The (10-10) surface of Zr6CuAs2 in P-62m (terminated by Zr over As, Zr and Zr2Cu) was studied in r2SCAN meta-GGA, where its perpendicular relaxation of the outermost zirconium atoms away from the slab's central plane equals -0.30 Å. O on F's site in LiSbF6 in R-3 was studied in r2SCAN with HSE06 band edges, where its number of unpaired spins in charge state +1 equals 2, its number of unpaired spins in charge state 0 equals 1 and its number of unpaired spins in charge state -1 equals 0.00.